First-principles data

Compound  Space group  Theory  Shear modulus [GPa]  Young's modulus [GPa]
rhombohedral CrAlO<sub>3</sub>  R-3  r²SCAN  140  353
NaTaN2  R-3m  r²SCAN+rVV10  111  267
CrPd2Cu  P4/mmm  r²SCAN  59  158
cubic Al<sub>12</sub>Si  Im-3  r²SCAN  31  82
hexagonal Zn<sub>5</sub>Pr  P6/mmm  r²SCAN  43  110
Ni4SnAs3  Imm2  r²SCAN  56  150
orthorhombic AuCeKS<sub>3</sub>  Cmcm  r²SCAN+rVV10  21  53
rhombohedral AgCdF3  R3c  r²SCAN+rVV10  12  33